We ran r²SCAN on CaTiBi (space group P4/nmm) and found that its formation enthalpy is -0.60 eV atom⁻¹.

We ran r2SCAN+rVV10 on Li4Ag2Sn (space group C2/m) and found that its formation enthalpy is -0.24 eV atom⁻¹.

We ran r²SCAN on RbKAu5 (space group R-3m) and found that its formation enthalpy is -0.27 eV atom⁻¹.

When EuNiIr (space group Imma) is calculated with r²SCAN, the formation enthalpy is -0.42 eV atom⁻¹.

When NaMnVF6 (space group P-31c) is calculated with GGA-PBE, the formation enthalpy is -2.65 eV atom⁻¹.

We ran HSEsol on LiAgGa2S4 (space group I-4) and found that its formation enthalpy is -0.91 eV atom⁻¹.

We ran r2SCAN+U on FePtO3(OH) (space group P21) and found that its formation enthalpy is -1.14 eV atom⁻¹.

We ran r2SCAN+U on Cs4Fe3O6(O2)3 (space group P-1) and found that its formation enthalpy is -1.27 eV atom⁻¹.

When Cs2KPdF6 (space group I4/mmm) is calculated with r²SCAN, the formation enthalpy is -2.50 eV atom⁻¹.

When Pm4Bi2O9 (space group C2/m) is calculated with r²SCAN, the formation enthalpy is -2.87 eV atom⁻¹.

We ran HSE on K2UTcO6 (space group Fm-3m) and found that its formation enthalpy is -2.41 eV atom⁻¹.

We ran r²SCAN on ScW(BO3)2 (space group R-3) and found that its formation enthalpy is -2.58 eV atom⁻¹.

We ran r2SCAN+rVV10 on Zn3MnTe4 (space group P-43m) and found that its formation enthalpy is -0.52 eV atom⁻¹.

When CsBOS (space group Pnma) is calculated with r2SCAN+rVV10, the formation enthalpy is -1.78 eV atom⁻¹.

We ran r²SCAN on Mg3Ni4O8 (space group R-3m) and found that its formation enthalpy is -1.87 eV atom⁻¹.

When CsN5 (space group I4cm) is calculated with r²SCAN, the formation enthalpy is -0.02 eV atom⁻¹.

When Rb2LaNb2O7Cl (space group P4/mmm) is calculated with r2SCAN+rVV10, the formation enthalpy is -3.00 eV atom⁻¹.

We ran r²SCAN on NaCa4(BO3)3 (space group Ama2) and found that its formation enthalpy is -2.99 eV atom⁻¹.

We ran r2SCAN+rVV10 on Rb2TeO4 (space group I4/mmm) and found that its formation enthalpy is -1.57 eV atom⁻¹.

We ran r2SCAN+rVV10 on Sr3Ir2O9 (space group R-3m) and found that its formation enthalpy is -1.94 eV atom⁻¹.

We ran r2SCAN+rVV10 on Rb2AgInBr6 (space group Pmc21) and found that its formation enthalpy is -1.28 eV atom⁻¹.

We ran r2SCAN+rVV10 on Li3InBr6 (space group C2/m) and found that its formation enthalpy is -1.42 eV atom⁻¹.

We ran r²SCAN on Gd3ZnGa2Al3 (space group P-62m) and found that its formation enthalpy is -0.58 eV atom⁻¹.

When CsCrF3 (space group I4/mcm) is calculated with r2SCAN+rVV10, the formation enthalpy is -2.92 eV atom⁻¹.